Formula	Space group	Method	Result
NiSn4	P3121	PBEsol+DMFT	largest paramagnetic-state d-shell local moment at long times 0.048 μB; largest instantaneous d-shell moment m_inst 0.970 μB; m*/m_band 1.091
Co7Fe	Imm2	PBEsol+DMFT	largest paramagnetic-state d-shell local moment at long times 1.440 μB; largest instantaneous d-shell moment m_inst 2.240 μB; m*/m_band 2.078
FePdNi6	P-6m2	PBEsol+DMFT	largest paramagnetic-state d-shell local moment at long times 2.686 μB; largest instantaneous d-shell moment m_inst 2.868 μB
TaNbCo4Al2	P4/mmm, no. 123	PBEsol+DMFT	largest paramagnetic-state d-shell local moment at long times 0.510 μB; largest instantaneous d-shell moment m_inst 1.705 μB; m*/m_band 1.922